Relaxed structures from a DFT study of these cases:
- a 2-atom Mg cluster on monolayer 1T-PtSe2
- a single Mg adatom on monolayer 1T-PtSe2
- a 3-atom Mg cluster on monolayer 1T-PtSe2
- a 4-atom Mg cluster on monolayer 1T-PtSe2
- a 5-atom Mg cluster on monolayer 1T-PtSe2
- a 6-atom Mg cluster on monolayer 1T-PtSe2

They can include metastable forms and reference structures, such as a clean host or a free molecule. Learned potentials proposed many of the starting structures, and made any amorphous part.

A slab (Mg5Pt16Se32), relaxed in PBEsol:
53
Lattice="14.8016 0 0 7.4008 12.8186 0 0 0 21.2933" pbc="T T F"
Se 5.068 5.033 1.694
Se 17.994 8.282 1.694
Se 11.124 2.15 1.909
Se 16.523 5.267 1.942
Se 7.357 2.116 1.972
Se 14.821 2.094 2.018
Se 9.399 5.435 2.018
Se 12.924 5.379 2.018
Se 16.613 11.723 1.972
Se 20.507 11.832 2.018
Se 3.658 2.063 2.09
Se 14.717 8.546 2.09
Se 7.63 8.678 2.082
Se 12.889 11.714 2.188
Se 11.066 8.593 2.302
Se 9.274 11.696 2.302
Pt 7.447 6.425 3.054
Pt 5.588 9.646 3.054
Pt 11.125 0.028 3.201
Pt 9.287 3.211 3.201
Pt 18.354 6.324 3.17
Pt 7.411 0.006 3.325
Pt 5.501 3.166 3.292
Pt 12.942 3.199 3.256
Pt 16.609 3.188 3.345
Pt 14.766 6.38 3.344
Pt 16.593 9.59 3.292
Pt 3.705 0.017 3.533
Pt 0.039 0.065 3.473
Pt 11.177 6.411 3.473
Pt 12.968 9.609 3.533
Pt 9.284 9.633 3.688
Se 5.539 7.471 4.164
Se 7.391 4.319 4.358
Se 18.537 10.651 4.358
Se 9.288 1.09 4.524
Se 12.888 1.113 4.59
Se 11.108 4.196 4.59
Se 14.758 4.247 4.614
Se 3.686 4.274 4.639
Se 16.646 7.464 4.639
Se 5.635 1.103 4.706
Se 14.874 10.738 4.706
Se 1.87 1.156 4.787
Se 13.037 7.451 4.787
Se 11.196 10.737 4.976
Se 9.622 7.519 5.177
Se 7.622 10.982 5.177
Mg 7.445 6.394 5.907
Mg 20.361 9.659 5.907
Mg 4.002 6.584 6.174
Mg 9.274 9.627 6.558
Mg 6.053 7.767 8.018

A slab (Mg5Pt16Se32), relaxed in rev-vdW-DF2:
53
Lattice="14.8747 0 0 7.4374 12.8819 0 0 0 21.3984" pbc="T T F"
Se 5.13 5.088 1.664
Se 18.128 8.339 1.664
Se 11.17 2.154 1.936
Se 16.598 5.29 1.908
Se 3.678 2.086 2.037
Se 7.422 2.143 1.953
Se 14.868 2.087 2.015
Se 12.962 5.393 2.015
Se 9.416 5.463 2.05
Se 14.802 8.582 2.037
Se 16.724 11.798 1.952
Se 7.626 8.697 2.108
Se 12.97 11.783 2.121
Se 20.594 11.864 2.05
Se 11.127 8.62 2.261
Se 9.311 11.767 2.261
Pt 7.465 6.451 3.142
Pt 5.601 9.68 3.142
Pt 18.45 6.358 3.159
Pt 7.456 0.011 3.319
Pt 11.181 0.026 3.259
Pt 5.531 3.191 3.275
Pt 9.332 3.23 3.258
Pt 12.998 3.211 3.305
Pt 16.685 3.2 3.332
Pt 14.832 6.409 3.334
Pt 16.685 9.636 3.274
Pt 3.733 0.029 3.501
Pt 0.04 0.053 3.505
Pt 11.222 6.449 3.504
Pt 13.048 9.659 3.498
Pt 9.337 9.685 3.673
Se 5.53 7.487 4.303
Se 7.416 4.317 4.462
Se 18.603 10.704 4.462
Se 9.32 1.087 4.598
Se 3.694 4.287 4.647
Se 16.716 7.497 4.647
Se 5.664 1.117 4.714
Se 12.965 1.111 4.675
Se 11.163 4.231 4.675
Se 14.84 4.273 4.654
Se 14.955 10.787 4.714
Se 1.898 1.164 4.809
Se 13.112 7.504 4.809
Se 11.296 10.814 4.955
Se 9.639 7.598 5.242
Se 7.681 10.989 5.243
Mg 7.503 6.401 6.029
Mg 20.452 9.738 6.03
Mg 3.876 6.531 6.284
Mg 9.511 9.785 6.596
Mg 5.934 7.719 8.073

A slab (Mg6Pt16Se32), relaxed in r2SCAN+rVV10:
54
Lattice="14.7368 0 0 7.3684 12.7624 0 0 0 21.2" pbc="T T F"
Se 16.857 11.504 1.8
Se 11.033 2.094 1.9
Se 14.807 2.069 1.863
Se 12.864 5.398 1.929
Se 20.346 11.608 1.856
Se 9.272 11.794 1.87
Se 16.577 5.334 1.972
Se 9.177 5.374 2.023
Se 7.431 8.426 2.012
Se 11.075 8.506 2.015
Se 18.404 8.517 1.986
Se 14.744 8.579 2.034
Se 3.666 2.129 2.055
Se 7.278 2.117 2.133
Se 5.559 5.273 2.09
Se 12.897 11.786 2.133
Pt 12.901 3.203 3.164
Pt 7.404 12.71 3.211
Pt 18.515 12.715 3.2
Pt 9.208 3.201 3.298
Pt 16.521 3.185 3.297
Pt 11.066 6.394 3.34
Pt 14.725 6.412 3.288
Pt 18.418 6.403 3.325
Pt 5.571 9.537 3.279
Pt 9.23 9.605 3.273
Pt 14.846 12.736 3.286
Pt 3.611 0.018 3.394
Pt 7.365 6.363 3.432
Pt 12.88 9.607 3.374
Pt 16.605 9.563 3.361
Pt 5.452 3.208 3.484
Se 12.981 1.049 4.539
Se 14.66 4.256 4.549
Se 1.717 1.074 4.646
Se 9.344 1.066 4.609
Se 11.078 4.267 4.628
Se 7.381 10.637 4.588
Se 18.515 10.629 4.624
Se 3.509 4.313 4.717
Se 16.559 7.43 4.67
Se 5.504 7.455 4.686
Se 12.908 7.45 4.658
Se 11 10.634 4.66
Se 14.772 10.658 4.694
Se 7.393 4.198 4.793
Se 9.248 7.33 4.816
Se 5.016 1.25 5.073
Mg 7.189 0.285 5.982
Mg 9.36 5.08 6.399
Mg 18.975 12.516 6.41
Mg 4.564 3.167 6.766
Mg 9.648 1.631 7.295
Mg 7.267 3.263 7.561

A slab (Mg6Pt16Se32), relaxed in r2SCAN+rVV10:
54
Lattice="14.7368 0 0 7.3684 12.7624 0 0 0 21.2" pbc="T T F"
Se 14.66 2.121 1.95
Se 18.415 8.583 1.946
Se 20.256 11.723 1.945
Se 3.595 2.116 1.954
Se 7.503 2.082 1.967
Se 11.114 2.084 1.974
Se 5.566 5.332 1.957
Se 12.916 5.271 2.031
Se 16.577 5.293 2.001
Se 7.361 8.548 2
Se 11.012 8.549 1.996
Se 14.727 8.49 2.005
Se 9.199 11.706 1.986
Se 12.885 11.707 1.989
Se 16.625 11.699 1.956
Se 9.22 5.306 2.055
Pt 5.522 3.197 3.207
Pt 3.668 0 3.311
Pt 14.702 0.014 3.313
Pt 9.265 3.173 3.349
Pt 16.531 3.167 3.309
Pt 3.701 6.39 3.261
Pt 7.375 6.375 3.336
Pt 11.064 6.403 3.335
Pt 14.753 6.387 3.35
Pt 9.185 9.617 3.342
Pt 12.884 9.579 3.314
Pt 16.57 9.579 3.314
Pt 20.252 9.606 3.306
Pt 14.767 12.726 3.297
Pt 18.456 12.742 3.32
Pt 12.888 3.139 3.371
Se 5.515 1.087 4.594
Se 16.621 7.443 4.637
Se 12.893 7.464 4.641
Se 14.73 10.625 4.642
Se 18.412 10.631 4.641
Se 9.247 1.005 4.69
Se 12.881 1.033 4.689
Se 1.81 1.05 4.695
Se 3.754 4.264 4.702
Se 14.71 4.258 4.71
Se 5.498 7.468 4.706
Se 9.206 7.507 4.71
Se 7.337 10.649 4.663
Se 11.057 10.653 4.652
Se 7.266 4.216 4.752
Se 11.108 4.244 4.758
Mg 9.313 3.142 6.291
Mg 16.6 3.38 6.33
Mg 7.404 6.529 6.308
Mg 4.726 2.449 6.655
Mg 4.453 5.496 6.888
Mg 6.98 4.043 7.742

A slab (Mg6Pt16Se32), relaxed in r2SCAN+rVV10:
54
Lattice="14.7368 0 0 7.3684 12.7624 0 0 0 21.2" pbc="T T F"
Se 18.419 8.444 1.934
Se 9.238 11.811 1.94
Se 3.683 2.142 1.998
Se 7.365 2.145 2.029
Se 14.744 2.142 2
Se 11.068 2.167 2.031
Se 5.494 5.313 1.953
Se 12.941 5.286 2.016
Se 16.573 5.316 1.963
Se 7.318 8.443 1.951
Se 14.78 8.45 1.959
Se 11.067 8.469 1.973
Se 12.887 11.737 1.978
Se 16.574 11.725 1.976
Se 20.277 11.748 1.958
Se 9.197 5.335 2.07
Pt 9.199 9.563 3.208
Pt 3.687 0.019 3.334
Pt 7.385 0.002 3.33
Pt 11.06 0.009 3.309
Pt 14.739 0.018 3.312
Pt 1.846 3.198 3.335
Pt 5.49 3.217 3.333
Pt 3.666 6.349 3.303
Pt 7.313 6.378 3.34
Pt 14.76 6.358 3.335
Pt 12.906 9.556 3.265
Pt 16.605 9.554 3.27
Pt 20.245 9.575 3.253
Pt 9.213 3.195 3.384
Pt 12.934 3.186 3.365
Pt 11.07 6.407 3.352
Se 16.596 7.446 4.634
Se 7.387 10.644 4.596
Se 11.016 10.587 4.638
Se 14.745 10.616 4.627
Se 18.43 10.633 4.595
Se 1.839 0.991 4.73
Se 5.542 1.025 4.723
Se 9.23 1.047 4.663
Se 12.899 1.042 4.667
Se 7.316 4.24 4.721
Se 3.667 4.263 4.667
Se 11.089 4.269 4.736
Se 14.763 4.253 4.688
Se 5.447 7.45 4.677
Se 12.942 7.463 4.741
Se 9.142 7.542 4.774
Mg 10.97 6.37 6.343
Mg 7.205 6.27 6.358
Mg 13.011 11.716 6.383
Mg 9.189 11.279 6.463
Mg 11.589 9.305 7.13
Mg 8.848 8.336 7.465

A slab (Mg6Pt16Se32), relaxed in r2SCAN+rVV10:
54
Lattice="14.7368 0 0 7.3684 12.7624 0 0 0 21.2" pbc="T T F"
Se 16.896 11.505 1.749
Se 20.363 11.605 1.848
Se 11.031 2.099 1.912
Se 14.757 2.109 1.889
Se 12.872 5.399 1.933
Se 9.287 11.745 1.91
Se 16.579 5.343 1.972
Se 9.184 5.361 2.032
Se 7.423 8.428 2.015
Se 11.071 8.515 2.024
Se 18.441 8.482 1.976
Se 14.716 8.564 2
Se 3.639 2.098 2.05
Se 7.266 2.123 2.132
Se 5.564 5.284 2.083
Se 12.883 11.797 2.142
Pt 12.899 3.201 3.197
Pt 7.404 12.723 3.208
Pt 18.522 12.708 3.187
Pt 9.199 3.2 3.311
Pt 16.513 3.192 3.295
Pt 11.071 6.398 3.339
Pt 14.726 6.415 3.288
Pt 18.418 6.408 3.335
Pt 5.582 9.539 3.278
Pt 9.229 9.588 3.31
Pt 16.612 9.564 3.303
Pt 14.839 12.739 3.272
Pt 3.605 0.015 3.423
Pt 7.372 6.363 3.431
Pt 12.883 9.608 3.369
Pt 5.438 3.19 3.47
Se 9.339 1.047 4.594
Se 12.975 1.042 4.55
Se 11.099 4.252 4.616
Se 14.673 4.275 4.577
Se 16.553 7.454 4.65
Se 18.514 10.619 4.6
Se 7.382 10.651 4.595
Se 1.707 1.088 4.655
Se 3.523 4.315 4.686
Se 5.51 7.462 4.693
Se 12.913 7.453 4.658
Se 11.027 10.634 4.698
Se 14.784 10.66 4.656
Se 7.376 4.213 4.791
Se 9.246 7.339 4.805
Se 4.99 1.245 5.119
Mg 7.182 0.283 5.971
Mg 9.369 5.075 6.396
Mg 18.962 12.507 6.409
Mg 4.571 3.202 6.763
Mg 9.662 1.637 7.302
Mg 7.279 3.259 7.552

A slab (Mg6Pt16Se32, net moment 0.5 μB), relaxed in r2SCAN+rVV10:
54
Lattice="14.7368 0 0 7.3684 12.7624 0 0 0 21.2" pbc="T T F"
Se 18.141 8.345 1.694
Se 5.534 5.325 1.933
Se 16.546 5.268 1.878
Se 14.68 8.502 1.876
Se 16.591 11.702 1.932
Se 7.377 2.132 1.958
Se 11.081 2.128 2.01
Se 14.727 2.138 2.034
Se 3.633 2.196 1.979
Se 9.226 5.342 2.008
Se 12.838 5.284 1.973
Se 11.059 8.494 2.028
Se 12.939 11.618 1.97
Se 7.394 8.599 2.109
Se 9.206 11.7 2.145
Se 20.356 11.676 2.112
Pt 14.716 6.368 3.227
Pt 18.361 6.36 3.198
Pt 16.532 9.53 3.197
Pt 20.159 9.511 3.226
Pt 3.715 0.015 3.298
Pt 5.518 3.233 3.276
Pt 9.213 3.192 3.306
Pt 16.556 3.245 3.329
Pt 7.366 6.397 3.311
Pt 12.932 9.525 3.322
Pt 14.771 12.734 3.275
Pt 18.434 12.753 3.313
Pt 12.896 3.209 3.356
Pt 11.069 6.374 3.353
Pt 0.042 0.016 3.465
Pt 9.244 9.601 3.458
Se 16.55 7.428 4.521
Se 5.594 1.101 4.589
Se 9.212 1.058 4.614
Se 3.69 4.298 4.616
Se 7.364 4.259 4.613
Se 5.432 7.381 4.565
Se 12.932 7.414 4.648
Se 14.778 10.617 4.613
Se 18.32 10.585 4.565
Se 11.036 4.246 4.672
Se 14.727 4.304 4.651
Se 9.239 7.411 4.746
Se 12.876 1.105 4.75
Se 1.838 1.247 4.868
Se 11.21 10.552 4.851
Se 7.612 10.777 5.196
Mg 20.17 9.517 6.047
Mg 3.839 0.094 6.208
Mg 14.722 0.348 6.509
Mg 9.51 9.392 6.5
Mg 7.072 10.457 8.137
Mg 9.58 11.912 8.361

A slab (Mg6Pt16Se32), relaxed in r2SCAN+rVV10:
54
Lattice="14.7368 0 0 7.3684 12.7624 0 0 0 21.2" pbc="T T F"
Se 9.226 5.66 1.534
Se 11.297 1.92 1.63
Se 14.929 2.026 1.711
Se 12.996 5.34 1.681
Se 11.104 8.712 1.706
Se 20.619 11.444 1.655
Se 12.689 11.576 1.71
Se 3.705 2.056 1.804
Se 16.69 5.318 1.781
Se 7.391 8.547 1.844
Se 14.817 8.56 1.825
Se 9.262 11.687 1.838
Se 5.653 5.272 1.919
Se 18.486 8.535 1.915
Se 16.596 11.797 2.05
Se 7.625 2.151 2.249
Pt 13.001 3.213 2.949
Mg 10.246 3.798 2.903
Pt 11.191 6.416 2.928
Pt 1.867 3.161 3.113
Pt 14.824 6.382 3.07
Pt 9.249 9.591 3.146
Pt 7.421 12.751 3.126
Pt 11.13 0.03 3.222
Pt 5.562 3.182 3.187
Pt 3.767 6.383 3.168
Pt 7.466 6.365 3.164
Pt 12.908 9.547 3.152
Pt 5.6 9.555 3.239
Pt 16.663 9.585 3.233
Pt 11.039 12.727 3.185
Pt 7.469 0.017 3.434
Pt 7.928 3.74 4.263
Se 12.963 1.155 4.405
Se 14.718 4.26 4.371
Se 12.942 7.339 4.389
Se 9.404 7.421 4.408
Se 1.836 1.091 4.507
Se 3.63 4.292 4.503
Se 16.639 7.408 4.477
Se 14.727 10.51 4.542
Se 11.086 10.606 4.505
Se 7.428 10.652 4.52
Se 18.507 10.693 4.547
Se 5.46 1.06 4.613
Se 5.612 7.38 4.582
Mg 9.507 1.239 4.838
Se 10.13 3.86 5.565
Mg 5.821 3.867 5.788
Mg 8.147 5.746 5.928
Mg 14.461 12.488 6.112
Mg 8.476 2.978 7.298
Se 8.978 0.555 7.359
Se 6.824 4.769 7.903

A slab (Mg6Pt16Se32), relaxed in PBEsol:
54
Lattice="14.8016 0 0 7.4008 12.8186 0 0 0 21.2933" pbc="T T F"
Se 16.952 11.569 1.814
Se 14.831 2.108 1.928
Se 20.442 11.659 1.895
Se 11.085 2.112 1.952
Se 12.93 5.425 1.977
Se 16.652 5.364 2.015
Se 18.516 8.533 2.019
Se 14.78 8.597 2.049
Se 9.322 11.755 1.981
Se 3.658 2.104 2.098
Se 5.586 5.297 2.129
Se 9.226 5.394 2.07
Se 7.462 8.476 2.058
Se 11.12 8.552 2.066
Se 7.293 2.136 2.169
Se 12.934 11.85 2.188
Pt 12.961 3.213 3.206
Pt 7.437 12.778 3.225
Pt 18.606 12.769 3.212
Pt 9.243 3.218 3.319
Pt 16.589 3.203 3.312
Pt 14.792 6.441 3.305
Pt 18.501 6.434 3.348
Pt 5.601 9.583 3.294
Pt 9.27 9.616 3.35
Pt 16.683 9.607 3.331
Pt 14.914 12.791 3.266
Pt 3.619 0.009 3.446
Pt 7.404 6.393 3.443
Pt 11.118 6.429 3.355
Pt 12.942 9.648 3.388
Pt 5.46 3.203 3.496
Se 13.036 1.052 4.529
Se 1.72 1.095 4.649
Se 9.385 1.05 4.551
Se 11.148 4.266 4.59
Se 14.74 4.29 4.557
Se 12.97 7.485 4.646
Se 16.631 7.482 4.634
Se 7.402 10.699 4.592
Se 14.853 10.712 4.634
Se 18.592 10.67 4.587
Se 3.538 4.332 4.671
Se 5.534 7.494 4.672
Se 11.08 10.673 4.694
Se 7.41 4.226 4.756
Se 9.285 7.404 4.765
Se 5.005 1.269 5.099
Mg 7.219 0.308 5.954
Mg 9.405 5.106 6.381
Mg 19.044 12.576 6.404
Mg 4.625 3.244 6.751
Mg 9.729 1.675 7.269
Mg 7.332 3.259 7.521

A slab (Mg6Pt16Se32), relaxed in rev-vdW-DF2:
54
Lattice="14.8747 0 0 7.4374 12.8819 0 0 0 21.3984" pbc="T T F"
Se 17.054 11.616 1.777
Se 11.136 2.124 1.941
Se 14.907 2.121 1.92
Se 20.549 11.721 1.88
Se 12.994 5.447 1.966
Se 16.735 5.388 2.006
Se 7.496 8.526 2.031
Se 11.176 8.589 2.045
Se 14.852 8.637 2.029
Se 18.614 8.574 1.998
Se 9.366 11.819 1.966
Se 3.675 2.119 2.095
Se 5.609 5.323 2.113
Se 9.274 5.414 2.057
Se 7.331 2.143 2.158
Se 12.996 11.905 2.171
Pt 13.025 3.228 3.227
Pt 7.473 12.843 3.245
Pt 18.695 12.829 3.221
Pt 9.289 3.23 3.343
Pt 16.67 3.219 3.338
Pt 14.865 6.473 3.322
Pt 5.632 9.633 3.307
Pt 16.769 9.653 3.334
Pt 14.972 12.855 3.292
Pt 7.441 6.43 3.448
Pt 11.171 6.461 3.37
Pt 18.593 6.469 3.364
Pt 9.318 9.663 3.356
Pt 13.004 9.693 3.4
Pt 3.637 0.011 3.464
Pt 5.487 3.22 3.514
Se 9.424 1.044 4.603
Se 13.094 1.053 4.579
Se 11.201 4.293 4.649
Se 14.811 4.312 4.612
Se 7.446 10.748 4.638
Se 18.685 10.725 4.634
Se 1.726 1.095 4.702
Se 3.557 4.358 4.731
Se 5.567 7.535 4.716
Se 13.031 7.52 4.693
Se 16.713 7.525 4.681
Se 11.131 10.721 4.737
Se 14.928 10.754 4.678
Se 7.449 4.254 4.803
Se 9.327 7.454 4.804
Se 5.035 1.278 5.164
Mg 7.242 0.281 6.006
Mg 9.446 5.158 6.453
Mg 19.168 12.627 6.497
Mg 4.641 3.264 6.839
Mg 9.75 1.618 7.371
Mg 7.372 3.279 7.598

A slab (Mg6Pt16Se32), relaxed in PBEsol:
54
Lattice="14.8016 0 0 7.4008 12.8186 0 0 0 21.2933" pbc="T T F"
Se 18.276 8.414 1.778
Se 16.619 5.295 1.914
Se 14.748 8.539 1.912
Se 7.406 2.139 2.015
Se 3.657 2.191 2.034
Se 5.558 5.345 1.983
Se 12.9 5.311 2.009
Se 12.984 11.685 2.028
Se 16.661 11.755 1.983
Se 11.128 2.139 2.053
Se 14.789 2.138 2.074
Se 9.267 5.362 2.052
Se 11.097 8.534 2.069
Se 7.422 8.631 2.15
Se 20.438 11.727 2.152
Se 9.253 11.754 2.184
Pt 14.784 6.399 3.235
Pt 18.446 6.389 3.219
Pt 20.237 9.547 3.238
Pt 16.607 9.575 3.218
Pt 3.729 0.015 3.344
Pt 5.543 3.244 3.304
Pt 9.254 3.206 3.323
Pt 16.627 3.253 3.337
Pt 7.402 6.424 3.329
Pt 12.982 9.569 3.333
Pt 14.834 12.792 3.304
Pt 18.515 12.812 3.331
Pt 12.953 3.223 3.365
Pt 11.118 6.402 3.363
Pt 0.038 0.018 3.474
Pt 9.285 9.638 3.469
Se 16.621 7.46 4.509
Se 5.619 1.107 4.594
Se 9.257 1.064 4.604
Se 3.696 4.315 4.6
Se 7.4 4.28 4.603
Se 14.793 4.319 4.63
Se 5.459 7.41 4.559
Se 12.987 7.449 4.627
Se 18.398 10.636 4.559
Se 14.837 10.657 4.598
Se 12.937 1.109 4.73
Se 11.088 4.266 4.654
Se 9.28 7.446 4.726
Se 1.852 1.24 4.827
Se 11.251 10.605 4.816
Se 7.633 10.816 5.118
Mg 20.251 9.555 6.058
Mg 3.846 0.087 6.231
Mg 14.79 0.325 6.497
Mg 9.531 9.445 6.491
Mg 7.088 10.496 8.123
Mg 9.588 11.943 8.321

A slab (Mg6Pt16Se32), relaxed in rev-vdW-DF2:
54
Lattice="14.8747 0 0 7.4374 12.8819 0 0 0 21.3984" pbc="T T F"
Se 18.333 8.438 1.749
Se 16.703 5.324 1.909
Se 14.822 8.582 1.909
Se 3.671 2.21 2.012
Se 7.444 2.151 1.993
Se 11.183 2.151 2.036
Se 12.968 5.34 1.998
Se 5.58 5.375 1.965
Se 9.314 5.389 2.035
Se 13.052 11.735 2.008
Se 16.742 11.806 1.965
Se 14.865 2.157 2.057
Se 11.161 8.574 2.056
Se 7.458 8.673 2.129
Se 20.538 11.783 2.13
Se 9.296 11.809 2.17
Pt 18.535 6.422 3.241
Pt 16.689 9.62 3.241
Pt 3.747 0.015 3.344
Pt 9.299 3.222 3.338
Pt 5.569 3.263 3.312
Pt 14.856 6.43 3.262
Pt 7.436 6.455 3.338
Pt 20.345 9.598 3.252
Pt 14.909 12.853 3.313
Pt 18.606 12.874 3.339
Pt 13.017 3.24 3.381
Pt 16.711 3.272 3.357
Pt 11.175 6.433 3.38
Pt 13.049 9.616 3.356
Pt 0.036 0.016 3.485
Pt 9.327 9.685 3.482
Se 5.648 1.114 4.63
Se 9.302 1.068 4.648
Se 7.435 4.301 4.647
Se 5.489 7.452 4.604
Se 16.703 7.496 4.566
Se 18.496 10.688 4.604
Se 3.719 4.336 4.652
Se 11.142 4.287 4.702
Se 14.866 4.339 4.683
Se 13.05 7.486 4.682
Se 14.912 10.714 4.652
Se 12.996 1.114 4.774
Se 9.322 7.478 4.772
Se 1.861 1.245 4.883
Se 11.304 10.656 4.876
Se 7.681 10.877 5.203
Mg 20.353 9.603 6.115
Mg 3.886 0.1 6.283
Mg 14.854 0.344 6.556
Mg 9.586 9.473 6.552
Mg 7.117 10.547 8.213
Mg 9.653 12.013 8.394
